DFT results

* Ti$_2$ZnAl$_3$ (Cmmm, #65): r2SCAN mean Bader charge (Ti) 0.93 e, mean Bader charge (Zn) -0.91 e, mean Bader charge (Al) -0.32 e
* Y$_2$PtAl$_6$ (P$\bar{3}$m1, #164): r2SCAN electrons per atom (filled shells, Y 4d) 2.3, band centre from the Fermi level (filled shells, Y 4d) -2.13 eV, electrons per atom (filled shells, Pt 5d) 9.0, band centre from the Fermi level (filled shells, Pt 5d) -4.13 eV, electrons per atom (filled shells, Al 3p) 2.2, band centre from the Fermi level (filled shells, Al 3p) -3.33 eV
* Ba$_2$AgGa$_3$Ge$_4$ (P$\bar{4}$m2, #115): r2SCAN states at the Fermi level per eV per atom of its element (Ba 5d) 0.22, states at the Fermi level per eV per atom of its element (Ag 4d) 0.061, states at the Fermi level per eV per atom of its element (Ga 4s) 0.10, states at the Fermi level per eV per atom of its element (Ga 4p) 0.21, states at the Fermi level per eV per atom of its element (Ge 4s) 0.064, states at the Fermi level per eV per atom of its element (Ge 4p) 0.38
* Ba2Ag2SeS2 (C2/m): r²SCAN+rVV10 volume 28.0 Å³/atom